Computed values

Mo(C6H6)2 on clean Mo(110), coverage 0.89 per nm², intact
functional: r²SCAN+rVV10
remark: partly dissociated, with a bond stretched by over 18%
shortest bond from adsorbate Mo to surface Mo: 2.53 angstrom
largest change in Mo–C bond distance upon adsorption: 1.844 angstrom
maximum adsorption-induced C–C bond length change: 0.100 angstrom
largest change in C–H bond distance upon adsorption: 0.037 angstrom

MoBr4* on Mo3Si(110) (Si-terminated) with 14.8 H per nm² pre-adsorbed, 1.35 nm² cell
functional: rev-vdW-DF2
remark: the layer rearranges into a higher form than its reference, and a lower one may exist; an adsorbed state may be short-lived
shortest molybdenum-molybdenum bond from adsorbate to surface: 2.36 angstrom
shortest interfacial Mo–Si bond, adsorbate Mo to surface Si: 2.52 angstrom
shortest interfacial Br–Mo bond, adsorbate Br to surface Mo: 2.77 angstrom
shortest interfacial Br–Si bond, adsorbate Br to surface Si: 2.50 angstrom
maximum Mo-Br bond length within the adsorbate: 2.68 angstrom